DFT results

PBE0-D3(BJ)//ωB97X-D3(BJ) run on dissociative electron attachment to gas-phase Rh(SiH3)(CO)4 producing Rh(CO)4⁻ and SiH3 (remark: not checked against measurements) finished: thermodynamic threshold energy at 0 K = -0.11 eV